crystal & space group & case & method & remark & result \\
\hline
matlockite-type PbFBr & - & - & PBE & - & electron effective mass m* 0.46 m0 \\
HgZn$_4$S$_3$Se$_2$ & Cm, No. 8 & (0001)-plane biaxial strain: +2% & PBEsol & - & a 6.918 Å; b-axis length 3.994 Å; unit-cell edge length c 16.21 Å; density ρ 5.365 g/cc; average nearest-neighbor distance 2.387 Å; smallest first-neighbour distance of zinc 2.319 Å \\
VSTe & R3m, No. 160 & 2 GPa & LDA & - & D(E) averaged from about 0.2 eV below to about 0.2 eV above E$_F$ 1.165 states/eV per atom; Fermi-surface average of v$_F$ 1.572 10⁵ m/s; spin polarization ratio near the Fermi energy -5.52 %; maximum site-projected spin moment 0.123 Bohr magnetons \\
In4Al2N3As3 & Pmm2 & - & MACE-MPA-0 (machine-learned potential) & doubtful: it relaxed to a cell whose proportions differ from the given one's by over 8% & cell volume per atom 19.5 Å3/atom \\